Task: estimate the rev-vdW-DF2 result for hexagonal VB2 (remark: not checked against measurements).
Answer: harmonic enthalpy of formation at 298 K -0.752 eV/atom

Task: estimate the RPBE//rev-vdW-DF2 result for V3B4 (Immm) (remark: not checked against measurements).
Answer: harmonic enthalpy of formation at 298 K -0.814 eV/atom

Q: What does r2SCAN+rVV10//rev-vdW-DF2 give for Sc3P (Pnma) (remark: not checked against measurements; counts from a magnetic state of an element, which rev-vdW-DF2 finds nonmagnetic)?
A: The harmonic enthalpy of formation at 298 K (from solid Sc and black phosphorus) is -0.916 eV/atom.

Q: What does rev-vdW-DF2 give for rutile ZnF2 (P4_2/mnm) (remark: not checked against measurements)?
A: The harmonic enthalpy of formation at 298 K (from solid Zn and F2 gas at 1 bar) is -2.385 eV/atom.

Task: estimate the r2SCAN+rVV10//rev-vdW-DF2 result for Magnéli phase V4O7 (remark: not checked against measurements; open d shells are described poorly without a U).
Answer: harmonic enthalpy of formation at 298 K (from solid V and O2 gas at 1 bar) -2.726 eV/atom

Q: What does rev-vdW-DF2 give for B20 PtAl?
A: The harmonic enthalpy of formation at 298 K is -1.035 eV/atom.

Q: What does rev-vdW-DF2 give for NbF5 (C2/m) (remark: not checked against measurements; has imaginary modes)?
A: The harmonic enthalpy of formation at 298 K (from solid Nb and F2 gas at 1 bar) is -3.160 eV/atom.

Task: estimate the rev-vdW-DF2 result for WCl3 (R-3) (remark: not checked against measurements; has imaginary modes; open d shells are described poorly without a U).
Answer: harmonic enthalpy of formation at 298 K (from solid W and Cl2 gas at 1 bar) -0.936 eV/atom

Q: What does rev-vdW-DF2 give for Nb3Cl7 (Cmce) (remark: not checked against measurements)?
A: The harmonic enthalpy of formation at 298 K (from solid Nb and Cl2 gas at 1 bar) is -1.434 eV/atom.

Task: estimate the RPBE//rev-vdW-DF2 result for B6P (R-3m) (remark: not checked against measurements).
Answer: harmonic enthalpy of formation at 298 K (from α-boron and black phosphorus) -0.292 eV/atom

Task: estimate the RPBE//rev-vdW-DF2 result for Sc7Cl10 (C2/m) (remark: not checked against measurements; has imaginary modes; open d shells are described poorly without a U).
Answer: harmonic enthalpy of formation at 298 K (from solid Sc and Cl2 gas at 1 bar) -1.625 eV/atom

Q: What does optB88-vdW//rev-vdW-DF2 give for Zr5Al3 (I4/mcm)?
A: The harmonic enthalpy of formation at 298 K is -0.376 eV/atom.

Task: estimate the rev-vdW-DF2 result for Ir2Al9 (P2_1/c).
Answer: harmonic enthalpy of formation at 298 K -0.518 eV/atom

Q: What does r2SCAN+rVV10//rev-vdW-DF2 give for Pd6P (P21/c) (remark: not checked against measurements; counts from a falsely ferromagnetic state of an element)?
A: The harmonic enthalpy of formation at 298 K (from solid Pd and black phosphorus) is -0.325 eV/atom.

Task: estimate the r2SCAN+rVV10//rev-vdW-DF2 result for Rh3P2 (P-4m2) (remark: not checked against measurements; has imaginary modes).
Answer: harmonic enthalpy of formation at 298 K (from solid Rh and black phosphorus) -0.757 eV/atom

Q: What does optB88-vdW//rev-vdW-DF2 give for MoI4 (Cmc2_1) (remark: not checked against measurements; open d shells are described poorly without a U)?
A: The harmonic enthalpy of formation at 298 K (from solid Mo and I2 gas at 1 bar) is -0.536 eV/atom.

Task: estimate the optB88-vdW//rev-vdW-DF2 result for Ru2Al3 (I4/mmm).
Answer: harmonic enthalpy of formation at 298 K -0.685 eV/atom

Task: estimate the RPBE//rev-vdW-DF2 result for MnP-type IrSi (Pnma) (remark: has imaginary modes).
Answer: harmonic enthalpy of formation at 298 K -0.666 eV/atom

Task: estimate the optB88-vdW//rev-vdW-DF2 result for B-Nb2O5 (remark: not checked against measurements; has imaginary modes).
Answer: harmonic enthalpy of formation at 298 K (from solid Nb and O2 gas at 1 bar) -2.893 eV/atom

Task: estimate the rev-vdW-DF2 result for B2 RhAl.
Answer: harmonic enthalpy of formation at 298 K -1.067 eV/atom

Q: What does optB88-vdW//rev-vdW-DF2 give for monoclinic Nb6C5 (C2/m) (remark: not checked against measurements)?
A: The harmonic enthalpy of formation at 298 K is -0.680 eV/atom.

Task: estimate the r2SCAN+rVV10//rev-vdW-DF2 result for V2P (Pnma) (remark: not checked against measurements).
Answer: harmonic enthalpy of formation at 298 K (from solid V and black phosphorus) -0.886 eV/atom

Q: What does optB88-vdW//rev-vdW-DF2 give for C14 ZrAl2 (P6_3/mmc)?
A: The harmonic enthalpy of formation at 298 K is -0.533 eV/atom.

Q: What does RPBE//rev-vdW-DF2 give for Rh4Al13 (C2/m)?
A: The harmonic enthalpy of formation at 298 K is -0.595 eV/atom.

Q: What does optB88-vdW//rev-vdW-DF2 give for ZrB12 (Fm-3m) (remark: not checked against measurements)?
A: The harmonic enthalpy of formation at 298 K is -0.234 eV/atom.

Task: estimate the rev-vdW-DF2 result for C54-TiSi2.
Answer: harmonic enthalpy of formation at 298 K -0.539 eV/atom

Task: estimate the RPBE//rev-vdW-DF2 result for Ti7Br16 (Pnnm) (remark: not checked against measurements; has imaginary modes; open d shells are described poorly without a U).
Answer: harmonic enthalpy of formation at 298 K (from solid Ti and Br2 gas at 1 bar) -1.093 eV/atom

Task: estimate the r2SCAN+rVV10//rev-vdW-DF2 result for delta-Ni2Al3 (P-3m1).
Answer: harmonic enthalpy of formation at 298 K -0.626 eV/atom

Q: What does RPBE//rev-vdW-DF2 give for Ir3Si4 (Pnma)?
A: The harmonic enthalpy of formation at 298 K is -0.642 eV/atom.

Q: What does rev-vdW-DF2 give for orthorhombic Ni2Si?
A: The harmonic enthalpy of formation at 298 K is -0.531 eV/atom.

Q: What does optB88-vdW//rev-vdW-DF2 give for Pd15P2 (R-3) (remark: not checked against measurements; counts from a falsely ferromagnetic state of an element)?
A: The harmonic enthalpy of formation at 298 K (from solid Pd and black phosphorus) is -0.231 eV/atom.

Q: What does r2SCAN+rVV10//rev-vdW-DF2 give for Pt7Zn12 (Pbam) (remark: not checked against measurements)?
A: The harmonic enthalpy of formation at 298 K is -0.531 eV/atom.